* cubic Sc2O3 [Ia-3], carbon atom occupying an oxygen lattice site (C_{O}): HSE06 (remark: a charge may not be stable; the host's gap may be too narrow) E(4+/3+) - E_VBM 2.78 eV, E_CBM - E(4+/3+) 2.94 eV, E(3+/2+) - E_VBM 2.79 eV, E_CBM - E(3+/2+) 2.92 eV
* the reaction HCO* → CH* + O* on Al-terminated γ-TiAl(110): r²SCAN+rVV10//rev-vdW-DF2 (remark: not checked against measurements; the slab's lower magnetic state isn't used) energy change of the surface reaction, each species adsorbed on its own -2.30 eV
* orthorhombic TiSi2 [Fddd], free-standing 1.7 nm thick (001) film, with a the shortest axis and c the longest, 8 atomic layers, with 5.1 O atoms/nm² adsorbed in an ordered layer on the top face: r²SCAN DOS at EF per conductor atom 0.393 states/(eV atom)
* the gas-phase ion-pair formation e⁻ + PtCl2(CO) → PtCl(CO)⁺ + Cl⁻ + e⁻: r²SCAN-D4//ωB97X-D3(BJ) (remark: not checked against measurements) thermochemical reaction threshold ΔE(0 K) 9.04 eV
* α-quartz SiO2 [P3_221], phosphorus atom occupying an oxygen lattice site (P_{O}), charge 0, spin 1/2, about C1 symmetry, nucleus: O with 2 Si at 1.61 to 1.62 Å, 3.35 Å from the atom with the most spin: PBEsol on HSE06 geometries ¹⁷O isotropic hyperfine coupling constant -9.39 MHz, electron–nuclear dipolar coupling constant T for ¹⁷O (A∥ = A_iso + 2T) -1.78 MHz, ¹⁷O quadrupole coupling constant -5.16 MHz, integrated spin magnetization in the atom's Voronoi volume 0.023 electrons
* bare CoSi2(111), ending in a Si-Co-Si trilayer, surface Co atom (bonded to 7 Si, and to Si of the adsorbate; 0.5 Å below the adsorbate-free surface's top heavy atom) beside reacted SiH3Cl (split into SiH3 (on Co and Si) and Cl (on Co and Si)), coverage 0.91 per nm²: r²SCAN on r²SCAN+rVV10 geometries (remark: other products may be lower) net Bader charge of the cobalt atom in the ground state -1.21 e, QTAIM charge of Co in the presence of the core hole, including the hole's charge -0.89 e
* the aqueous conversion of [Cu(C2H7NO)(H2O)2]⁺ (T-shaped, singlet, ligand bound by 1 amine N, protonated at alcohol O) to [Cu(C2H7NO)(H2O)3]⁺ (seesaw, singlet, ligand bound by 1 amine N, protonated at alcohol O), balanced by liquid water; ligand, in any protonation state: ethanolamine: ωB97M-V/SMD//B3LYP-D4 with no outer waters (remark: not checked against measurements) standard Gibbs free energy change at 25 °C 12.1 kJ mol⁻¹
* an O vacancy holding one H in amorphous In2O3: DD-PBE0 (remark: a learned potential made the glass; not checked against measurements; in r2SCAN it would probably ionise first at most sites) site-to-site standard deviation of the lowest H hopping barrier, metal-to-metal hops, q = +1 0.61 eV
* H-covered Si(001)-2×1 with rebonded SB steps, reaction SiCl4(g) + H* → SiCl3* + HCl(g) (exchange with a surface group; the two bonds swap partners) at a surface Si atom that is rebonded to a step, 4.73 nm² cell: HSE06-D3(BJ)//r²SCAN+rVV10 (remark: not checked against measurements) adsorption energy prior to reaction, negative for binding -0.50 eV, ΔE_rxn from the separated reactants to the separated products 0.10 eV, reaction energy ΔE, separated reactants → adsorbed products (before desorption) -0.18 eV, ΔE_des of the gaseous product 0.27 eV
* amorphous 1:3:2 indium-gallium-zinc oxide, Ga atom (bonded to 5 O; 2.54 Å from the defect) at an O vacancy holding two H (charge +2; as one H on metal and a hydroxyl; the missing O was bonded to 1 Ga and 3 Zn; nearest metals Ga at 1.7 Å, Zn at 2.1 Å, Zn at 2.2 Å, Zn at 2.7 Å and Ga at 3.0 Å): HSE06 on r²SCAN geometries (remark: such values missed their lab check; a learned potential made the glass; includes a lasting rearrangement of the glass) C_Q(⁷¹Ga) 19.6 MHz
* nitrogen incorporated in place of oxygen in an amorphous oxide of In, Ga and Zn in the atomic ratio 1:2:1, at an O site originally bonded to Ga at 1.84 Å, Zn at 1.88 Å, Ga at 1.88 Å: DD-PBE0 (remark: a learned potential made the glass; not checked against measurements, and a related check on crystals missed; one site in one model; may include the glass's own relaxation) E_CBM - E(+/-) 0.97 eV, E(+/-) - E_VBM 2.97 eV
* atomic H adsorbed on Mo(110) precovered with 1.7 (Cp) per nm², 1.75 nm² cell: rev-vdW-DF2 (remark: this method missed its lab check on clean surfaces) ΔEf (vs. H2(g)) -0.68 eV
* R-type (parallel) bilayer InSe with the stacking sequence AbbA BccB, under a vertical pressure of 8 GPa, sites lettered from the bottom, anions in capitals: rev-vdW-DF2 (remark: not checked against measurements; sensitive to the choice of valence shells) vdW gap d_vdW (atomic plane to atomic plane) 2.347 Å
* splitting of chemisorbed Nb(CH3)Cl2 into adsorbed Nb(CH3)Cl and a chlorine adatom on Si-terminated NbSi2(10-12): harmonic transition-state theory on rev-vdW-DF2 (remark: this method missed its lab check on barriers; the surface itself rearranges) log10 k_fwd (s⁻¹) at 200 °C 7.5, log10 k_fwd (s⁻¹) at 300 °C 8.5, log10 k_fwd (s⁻¹) at 400 °C 9.2
* an isolated pair of neutral N and Os atoms, lowest electronic state found, spin-unrestricted: scalar-relativistic r²SCAN ⟨S²⟩ value at R = 0.5 Å 0.76, ⟨S²⟩ value at R = 0.6 Å 0.75, ⟨S²⟩ value at R = 0.7 Å 0.75, ⟨S²⟩ value at R = 0.8 Å 0.75, ⟨S²⟩ value at R = 0.9 Å 0.75, ⟨S²⟩ value at R = 1 Å 0.75
* amorphous InGaZnO4, Ga atom (bonded to 4 O; 3.57 Å from the defect) at interstitial H (charge +1; as a hydroxyl; nearest metals Ga at 2.4 Å, Ga at 2.6 Å, In at 2.7 Å, In at 2.8 Å and In at 2.8 Å): r²SCAN (remark: not checked against measurements; a learned potential made the glass; without the cell's charged background, about 0.2 eV higher per unit of positive charge; with the core hole its sign may differ) initial-state ΔBE(Ga 1s) vs. the Ga mean in the defect-free film -0.29 eV, change in the atom's initial-state Ga 1s binding energy on introducing the defect 0.12 eV
* I-loss channel forming InI⁻ in DEA to gaseous InI2: CCSD(T)//ωB97X-D3(BJ) (remark: not checked against measurements) thermochemical reaction threshold ΔE(0 K) 0.22 eV
* InN, boron atom occupying a nitrogen lattice site (B_{N}), with the pure elements as reservoirs: r²SCAN with HSE06 band edges (remark: an unsure finite-size correction; not checked against measurements) defect formation energy with EF halfway between the VBM and CBM 1.20 eV, equilibrium charge state for a mid-gap Fermi level 2 e
* bare monoclinic-phase ZrO2 (-111) substrate, C atom (in C2H3O2; bonded to 2 O and C) of reacted acetic acid (split into C2H3O2 (on Zr) and H (on O)), coverage 0.75 per nm²: r²SCAN ΔSCF on r²SCAN+rVV10 geometries (remark: its lab check passed, but had no case like this; other products may be lower; less sure, as electrons probably drifted into a level that the hole pulls down) C 1s binding energy (referenced to the vacuum level of the adsorbate-free surface, calibrated to one measured line) 293.91 eV
* isolated neutral Na–P diatomic system, lowest electronic state found, relative to the separate atoms: scalar-relativistic ωB97M-V (remark: not checked against measurements) energy relative to the separated atoms at R = 0.35 Å 1090.1 eV, energy relative to the separated atoms at R = 0.4 Å 795.0 eV, energy relative to the separated atoms at R = 0.45 Å 605.0 eV, energy relative to the separated atoms at R = 0.5 Å 476.1 eV, energy relative to the separated atoms at R = 0.6 Å 278.3 eV, energy relative to the separated atoms at R = 0.7 Å 160.8 eV
* capacitor at V = 0 (film: wurtzite Al0.67Sc0.33N (0001), both electrodes: CoAl (001) with Al termination), 8 cation planes thick, ordered alloy with zigzag chains of the rarer cation, CsCl-type CoAl strained to fit the film, abrupt single-domain model: RPBE on r²SCAN+rVV10 geometries (remark: the same calculation in HSE06 missed its lab check; sensitive to spin) n-type SBH (polarization away from the interface) 0.54 eV, electron barrier Φe at the interface with positive bound polarization charge 1.36 eV, p-type SBH (polarization away from the interface) 2.50 eV, depth of the valence-band maximum below the electrode Fermi level (P toward the interface) 1.68 eV
* amorphous Si3N4 with 4.3 NH2 and 4.3 NH per nm², carrying the product of N-H* + Mo(NtBu)2(NMe2)2 → N-Mo(NtBu)2(NMe2)* + HNMe2, reaction Mo(NtBu)2(NMe2)* + H2 → MoH(NtBu)2* + HNMe2, 2.33 nm² cell: r²SCAN+rVV10 (remark: one patch of a glass that a learned potential made; the reference surface relaxed to a lower form; the slab has a lower form) Bader charge of the reacting Mo atom at the transition state 2.26 e, Bader charge of the reacting N atom at the transition state -1.19 e
* hexagonal BN, boron monovacancy (V_{B}), at the measured lattice, charge -1, spin 1, about D3h symmetry: DD-PBE0 on HSE06 geometries spin population summed over all B atoms 0.03 electrons, spin population summed over all N atoms 1.97 electrons
* CH3CCHC(CH2)O adsorbed on the ScSi (010) face terminated by scandium and silicon (c axis shortest, b axis longest): RPBE//rev-vdW-DF2 (remark: the same calculation in rev-vdW-DF2 missed its lab check) reaction energy to form it from the gases CH4, H2O and H2 5.48 eV